Simulation summary

- amorphous SiOCN with 11% H and one added Mo atom, charge state +2, averaged over the lowest-energy site in each cell: DFT-r2SCAN (remark: this method missed its lab check; the glass is a bond-switching model) nearest-neighbour distance from Mo 2.02 angstrom
- one Mo atom inserted into an a-C:H network containing 36% hydrogen, charge state +2, averaged over the lowest-energy site in each cell: DFT-r2SCAN (remark: this method missed its lab check; the glass is a bond-switching model; charge or spin leaves the guest in some cells) nearest-neighbour distance from Mo 2.01 angstrom